First-principles data

Within DFT (LDA), Ni4Al3Ge (space group No. 229) is found to have a formation energy of -0.59 eV/atom.
Within DFT-PBEsol, HfZrZn (space group No. 194) is found to have a formation energy of -0.10 eV/atom.
Within DFT-r2SCAN, WNiP (space group No. 189) is found to have a formation energy of -0.35 eV/atom.
Within DFT-r2SCAN, Mg2La3In (space group No. 123) is found to have a formation energy of -0.29 eV/atom.
LaZrPd2Ge2 (space group No. 164) was studied in optPBE-vdW, where its formation energy equals -0.87 eV/atom.
Within DFT-PBEsol, Ca3In2Al (space group No. 123) is found to have a formation energy of -0.40 eV/atom.
Fe2Co3Ge (space group No. 164) was studied in DFT-HSE06, where its formation energy equals -0.40 eV/atom.
Li2GaVO4 (space group I-4) was studied in DFT-PBEsol, where its formation energy equals -2.02 eV/atom.
Within DFT-r2SCAN, InGa4As4Sb (space group No. 8) is found to have a formation energy of -0.38 eV/atom.
V6IrCo (space group Pm-3) was studied in PET-OMat-S (machine-learned potential), where its formation energy equals -0.33 eV/atom.
TiSiC2 (space group P63mc) was studied in DFT (LDA) (remark: doubtful: it includes the strain energy of another functional's geometry), where its formation energy equals -0.11 eV/atom.
Mg4P2O (space group No. 139) was studied in DFT-r2SCAN, where its formation energy equals -1.34 eV/atom.
Y4ZnAl3 (space group No. 123) was studied in DFT-PBEsol, where its formation energy equals -0.43 eV/atom.
ordered Mg0.5Cd0.5O (space group No. 122) was studied in DFT (LDA), where its formation energy equals -2.04 eV/atom.
Ir2CdAl (space group No. 123) was studied in DFT-PBEsol, where its formation energy equals -0.36 eV/atom.
Within vdW-DF-cx, Li2ZnBr2Cl2 (space group No. 35) is found to have a formation energy of -1.56 eV/atom.
Within DFT-r2SCAN, Na3AuC4N4 (space group No. 161) is found to have a formation energy of -0.16 eV/atom.
Ti4MoPd (space group No. 123) was studied in r²SCAN+SOC (remark: doubtful: it includes the strain energy of another functional's geometry), where its formation energy equals -0.24 eV/atom.
Within DFT-r2SCAN, YIr2B2C (space group No. 139) is found to have a formation energy of -0.66 eV/atom.
Within DFT (LDA), PbCdSeTe (space group No. 160) is found to have a formation energy of -0.38 eV/atom.
Within DFT-HSE06, Zr2MoIn (space group No. 123) is found to have a formation energy of -0.29 eV/atom.
Within r²SCAN+SOC, Na2ScInI6 (space group No. 146) is found to have a formation energy of -1.38 eV/atom.
Al2TeS4 (space group No. 12) was studied in rVV10, where its formation energy equals -0.85 eV/atom.
ScTiN (space group P-6m2) was studied in DFT-PBEsol, where its formation energy equals -1.26 eV/atom.